Calculations on an In atom (neighbours O at 2.05, 2.10 and 2.18 Å; H at 1.70 Å; nearest metal Zn at 2.99 Å; 1.7 Å from the defect) at an O vacancy holding two H (charge 0; as two H on metals; the missing O was bonded to 2 In and 1 Ga; nearest metals Ga at 1.9 Å, In at 2.3 Å, In at 2.3 Å, In at 3.5 Å and Zn at 4.0 Å) in amorphous InGaZnO4 of low density (4.75 g/cm³) with LAK on r2SCAN geometries (remark: such values missed their lab check, which had only other elements; a learned potential made the glass) yield a ¹¹⁵In quadrupolar coupling constant C_Q of -467 MHz and an EFG tensor asymmetry of 0.08.
Calculations on an In atom (bonded to 6 O at 2.12 to 2.25 Å) in amorphous mixed oxide of indium, gallium and zinc in the atomic proportions 4:2:3 (undefected host, quenched structure no. 1) with DFT-r2SCAN (remark: such values missed their lab check, which had only other elements; a learned potential made the glass) yield a ¹¹⁵In quadrupolar coupling constant C_Q of 160 MHz and an EFG tensor asymmetry of 0.58.
With LAK on r2SCAN geometries, we obtain for an In atom (bonded to 6 O at 2.07 to 2.27 Å) in In$_{2}$O$_{3}$ (amorphous) (undefected host, quenched structure no. 3) (remark: such values missed their lab check, which had only other elements; a learned potential made the glass) a ¹¹⁵In quadrupolar coupling constant C_Q of -146 MHz.
With HSE06 on r2SCAN geometries, we obtain for an In atom (bonded to 6 O; 2.88 Å from the defect) at interstitial H (charge +1; as a hydroxyl; nearest metals Zn at 2.4 Å, Zn at 2.6 Å, In at 2.7 Å, In at 2.9 Å and Zn at 3.0 Å) in amorphous mixed oxide of indium, gallium and zinc in the atomic proportions 5:1:6 (remark: such values missed their lab check, which had only other elements; a learned potential made the glass) a ¹¹⁵In quadrupolar coupling constant C_Q of 196 MHz.
Calculations on an In atom (bonded to 5 O and 1 H; to 6 O without the defect; 2.14 Å from the defect) at an O vacancy holding one H (charge -1; as H on metal; the missing O was bonded to 4 In; nearest metals In at 2.2 Å, In at 2.2 Å, In at 2.2 Å, In at 2.3 Å and In at 3.6 Å) in amorphous mixed oxide of indium, gallium and zinc in the atomic proportions 10:1:1 with LAK on r2SCAN geometries (remark: such values missed their lab check, which had only other elements; a learned potential made the glass; it may ionize in a larger cell; metals trap two of the electrons, and in HSE06 such forms are almost never as stable as charge +1) yield a ¹¹⁵In quadrupolar coupling constant C_Q of 227 MHz.
Calculations on an In atom (bonded to 6 O; 2.35 Å from the defect) at an O vacancy (charge +2; the missing O was bonded to 2 In and 1 Zn; nearest metals In at 2.3 Å, In at 2.4 Å, Zn at 2.8 Å, In at 2.8 Å and In at 3.1 Å) in amorphous In-Ga-Zn oxide (In:Ga:Zn = 2:1:2) with DFT-r2SCAN (remark: such values missed their lab check, which had only other elements; a learned potential made the glass; the sign means little, as η is near 1) yield a ¹¹⁵In quadrupolar coupling constant C_Q of -211 MHz and an EFG tensor asymmetry of 0.90.
With r2SCAN with semicore states, we obtain for an In atom (bonded to 6 O at 2.10 to 2.47 Å) in amorphous In-Zn oxide (In:Zn = 1:1) (defect-free, quenched sample 4) (remark: such values missed their lab check, which had only other elements; a learned potential made the glass) a ¹¹⁵In quadrupolar coupling constant C_Q of 192 MHz.
With HSE06 on r2SCAN geometries, we obtain for an In atom (bonded to 5 O; to 6 O without the defect; 2.06 Å from the defect) at an O vacancy (charge +2; the missing O was bonded to 1 In, 2 Ga and 1 Zn; nearest metals Zn at 2.0 Å, In at 2.1 Å, Ga at 2.2 Å, Ga at 2.3 Å and In at 3.7 Å) in amorphous mixed oxide of indium, gallium and zinc in the atomic proportions 3:1:2 (remark: such values missed their lab check, which had only other elements; a learned potential made the glass; includes a lasting rearrangement of the glass) a ¹¹⁵In quadrupolar coupling constant C_Q of -350 MHz.
Calculations on an In atom (bonded to 6 O; 3.41 Å from the defect) at interstitial H (charge +1; as a hydroxyl; nearest metals In at 2.6 Å, Ga at 2.6 Å, In at 2.8 Å, In at 3.1 Å and In at 3.1 Å) in amorphous In-Ga-Zn oxide (In:Ga:Zn = 3:2:1) with LAK on r2SCAN geometries (remark: such values missed their lab check, which had only other elements; a learned potential made the glass; includes a lasting rearrangement of the glass; the sign means little, as η is near 1) yield a ¹¹⁵In quadrupolar coupling constant C_Q of -161 MHz.
With r2SCAN with semicore states, we obtain for an In atom (bonded to 5 O at 2.12 to 2.20 Å) in a-InZnO (In:Zn = 1:3) (undefected host, quenched structure no. 3) (remark: such values missed their lab check, which had only other elements; a learned potential made the glass) a ¹¹⁵In quadrupolar coupling constant C_Q of -120 MHz.
With LAK on r2SCAN geometries, we obtain for an In atom (bonded to 4 O and 2 H; to 6 O without the defect; 2.07 Å from the defect) at an O vacancy holding two H (charge 0; as two H on metals; the missing O was bonded to 2 In and 2 Zn; nearest metals Zn at 2.0 Å, In at 2.1 Å, In at 2.2 Å, Zn at 2.5 Å and Zn at 3.4 Å) in amorphous mixed oxide of indium, gallium and zinc in the atomic proportions 2:1:1 (remark: such values missed their lab check, which had only other elements; a learned potential made the glass; the sign means little, as η is near 1) a ¹¹⁵In quadrupolar coupling constant C_Q of 291 MHz.
With HSE06 on r2SCAN geometries, we obtain for an In atom (bonded to 5 O; to 6 O without the defect; 2.30 Å from the defect) at an O vacancy (charge +2; the missing O was bonded to 4 In; nearest metals In at 2.3 Å, In at 2.3 Å, In at 2.5 Å, In at 3.0 Å and In at 3.2 Å) in amorphous In-Ga oxide (In:Ga = 3:1) (remark: such values missed their lab check, which had only other elements; a learned potential made the glass; includes a lasting rearrangement of the glass) a ¹¹⁵In quadrupolar coupling constant C_Q of -113 MHz.
Calculations on an In atom (bonded to 5 O; to 6 O without the defect; 3.43 Å from the defect) at interstitial H (charge -1; as H on metal; nearest metals In at 1.9 Å, In at 2.0 Å, In at 2.8 Å, In at 3.1 Å and In at 3.4 Å) in amorphous mixed oxide of indium, gallium and zinc in the atomic proportions 2:2:1 with LAK on r2SCAN geometries (remark: such values missed their lab check, which had only other elements; a learned potential made the glass; usually not the lowest form at this charge; the sign means little, as η is near 1) yield a ¹¹⁵In quadrupolar coupling constant C_Q of -251 MHz.
Calculations on an In atom (neighbours O at 2.03, 2.03, 2.14, 2.23 and 2.23 Å; nearest metal Ga at 3.05 Å; 2.49 Å from the defect) at an O vacancy (charge +2; the missing O was bonded to 2 In and 2 Zn; nearest metals Zn at 2.2 Å, In at 2.4 Å, In at 2.5 Å, Zn at 2.7 Å and Ga at 3.4 Å) in amorphous In-Ga-Zn oxide (In:Ga:Zn = 3:1:1) with HSE06 on r2SCAN geometries (remark: such values missed their lab check, which had only other elements; a learned potential made the glass) yield a ¹¹⁵In quadrupolar coupling constant C_Q of -326 MHz and an EFG tensor asymmetry of 0.24.
With HSE06 on r2SCAN geometries, we obtain for an In atom (bonded to 6 O at 2.08 to 2.35 Å) (the lower in coupling of 2 such) in a-InGaO (In:Ga = 2:1) (undefected host, quenched structure no. 2) (remark: such values missed their lab check, which had only other elements; a learned potential made the glass) a ¹¹⁵In quadrupolar coupling constant C_Q of 207 MHz.